When a lone Ga adatom on an octahedrally coordinated (1T) PtSe2 monolayer is calculated with r2SCAN+rVV10 (remark: may depend on the cell and k-mesh), the d(ad–Se), shortest, most stable site is 2.78 Å, the height above the topmost atom of the clean surface at the most stable adsorption site is 1.82 Å, the atoms-in-molecules (AIM) charge at the lowest-energy site is 0.56 e and the abs(μ_spin) on the adatom (Hirshfeld, lowest site) is 0.00 Bohr magnetons.

We ran r2SCAN+rVV10 on the Pb monomer on monolayer MoSe2 and found that its closest Se separation at the diffusion saddle point (lowest-barrier hop) is 2.92 Å, its adatom height at the transition state of the easiest hop, relative to the clean surface's outermost atom is 2.43 Å, its Bader charge at the transition state of the lowest-barrier hop is 0.45 e and its magnitude of the Hirshfeld atomic spin population N↑ − N↓ of the adatom at the easiest hop's saddle point is 1.04 Bohr magnetons.